Simulation summary

Compound & Space group & System & Functional & Remark & Result \\
\hline
SrPt2Cd4 & P42/mnm & Ir substituting for Pt, 1 in 8 & PBEsol & - & density of states within about 0.4 eV of the Fermi level 0.374 states/eV per atom \\
GeRu5Sc6 & Immm & neutral Ge_Ru (site 3 of 3), simulation box of 24 atoms & TM & - & density of states within about 0.4 eV of the Fermi level 0.426 states/eV per atom \\
AgBa2Pt3Sn4 & P-4m2 & Zn_Sn (site 1 of 3), 1-in-16 replacement & PBEsol & - & density of states within about 0.4 eV of the Fermi level 0.516 states/eV per atom \\
CaGa3Ir & I4mm & neutral V_Ga (5-fold site), simulation box of 25 atoms & optB88-vdW & - & density of states within about 0.4 eV of the Fermi level 0.472 states/eV per atom \\
Sr3Pd7Si2 & C2/m & - & HSE06 & - & density of states within about 0.4 eV of the Fermi level 0.310 states/eV per atom \\
AmCl3 & P63/m & - & PBEsol & doubtful & density of states within about 0.4 eV of the Fermi level 1.626 states/eV per atom; spin polarisation near the Fermi level 100 % \\
As2W & C2/m & neutral K_i, simulation box of 36 atoms & HSE06 & - & density of states within about 0.4 eV of the Fermi level 0.322 states/eV per atom \\
Pt2RhZn4 & I4/mmm & Al_Zn, 12.5% Al-doped & r2SCAN & - & density of states within about 0.4 eV of the Fermi level 0.268 states/eV per atom \\
orthorhombic CaO3V & Pnma & Bi_Ca, 1-in-8 replacement & PBEsol & - & density of states within about 0.4 eV of the Fermi level 0.400 states/eV per atom; largest spin moment on one atom 0.390 μB \\
Ca5Pb3 & P63/mcm & In_Pb, 1-in-12 replacement & r2SCAN+SOC & - & density of states within about 0.4 eV of the Fermi level 0.535 states/eV per atom \\
Au2BiMg & P4/mmm & neutral V_Bi, simulation box of 32 atoms & r2SCAN & - & density of states within about 0.4 eV of the Fermi level 0.338 states/eV per atom \\
Mo2TaTi & P4/mmm & neutral Mo_Ta, simulation box of 32 atoms & HSE06 & - & density of states within about 0.4 eV of the Fermi level 1.019 states/eV per atom \\
Y6RhZn & C2/m & neutral Zn vacancy, 32-atom cell & HSEsol & - & density of states within about 0.4 eV of the Fermi level 0.972 states/eV per atom \\
Al2TiV & I4/mmm & neutral Vac_Al, simulation box of 36 atoms & SCAN+rVV10 & - & density of states within about 0.4 eV of the Fermi level 0.683 states/eV per atom \\
TaNiSi & P-62m & As substituting for Si (next to 3 Ni and 6 Ta), 11.1% As & HLE17 & - & density of states within about 0.4 eV of the Fermi level 0.706 states/eV per atom \\
Ga2GeMn2 & P-3m1 & neutral Ge_Mn, simulation box of 30 atoms & HISS & - & density of states within about 0.4 eV of the Fermi level 0.332 states/eV per atom; spin polarisation near the Fermi level -14.79 %; net spin moment of the cell 37.26 μB; largest spin moment on one atom 3.906 μB \\
CaCu6Sb4 & P3 & - & r2SCAN & - & density of states within about 0.4 eV of the Fermi level 0.358 states/eV per atom \\
CaNi2Pd & R-3m & neutral V_Pd (6-fold site), simulation box of 36 atoms & vdW-DF & - & density of states within about 0.4 eV of the Fermi level 0.983 states/eV per atom; spin polarisation near the Fermi level -31.65 %; net spin moment of the cell 6.54 μB; largest spin moment on one atom 0.374 μB \\
PdCu4In & F-43m & Fe substituting for Cu, 1 in 16 & r2SCAN & - & density of states within about 0.4 eV of the Fermi level 0.400 states/eV per atom; spin polarisation near the Fermi level -16.82 %; net spin moment of the cell 3.418 μB; largest spin moment on one atom 3.186 μB \\
Si2Ti & C2/c & Mn_Ti, 1-in-10 replacement & HSE06 & - & density of states within about 0.4 eV of the Fermi level 0.211 states/eV per atom; spin polarisation near the Fermi level -0.06 %; net spin moment of the cell 3.848 μB; largest spin moment on one atom 3.613 μB \\
Rh5Ga2Ge & Pbam & - & HSE06 & - & density of states within about 0.4 eV of the Fermi level 0.367 states/eV per atom \\
NbSe4 & C2/c & Ta_Nb, 1-in-6 replacement & HISS & doubtful: the cells may differ in a second way, such as a distortion that only some of them made, so their differences needn't come from the stated change & density of states within about 0.4 eV of the Fermi level 0.121 states/eV per atom \\
Mg2Pt6B & P4/mmm & neutral Pt interstitial, 36-atom cell & r2SCAN+SOC & - & density of states within about 0.4 eV of the Fermi level 0.453 states/eV per atom \\
Ag12Ga3Sn & P4/mmm & neutral Ag-on-Ga antisite (site 1 of 2), 32-atom cell & r2SCAN & doubtful & density of states within about 0.4 eV of the Fermi level 0.321 states/eV per atom \\